the aqueous cleavage of the Si-N bond of SiCl(OH)2-NHSiH3 (a cluster model of nitride with leftover Cl) by HF (associative pathway, 3 additional explicit waters, etchant concentration 1 mol/L) was studied in LC-ωPBE-D3(BJ)/SMD//B3LYP-D4 (remark: this method missed its lab check; ωB97M-V's Si-N barriers are far below those from measured etch rates), where its ΔG‡(25 °C, largest rise from reactants or any earlier minimum) equals 44.0 kJ/mol and its log10 of the reaction rate per bond in 1/s from the Eyring equation at 25 °C with 1 M etchant equals 5.1.
NH3-mediated Si–O bond cleavage of Si(OH)3-OH in water (associative pathway, 3 additional explicit waters, etchant concentration 1 mol/L) was studied in ωB97M-V/C-PCM//B3LYP-D4 (remark: this method missed its lab check), where its ΔG‡(25 °C, largest rise from reactants or any earlier minimum) equals 112.1 kJ/mol and its log10 of the reaction rate per bond in 1/s from the Eyring equation at 25 °C with 1 M etchant equals -6.8.